Computed values

When a sheet of BiSb₃Se₂Te₄ is calculated with HSE06@PBE, the EA is 4.13 eV.